wurtzite gallium nitride [P6₃mc, No. 186], Cd_{Ga}-Al_{Ga}
functional: HSE06 hybrid DFT
remark: shallow levels aren't counted
highest stable charge: 0 e
lowest stable charge: -1 e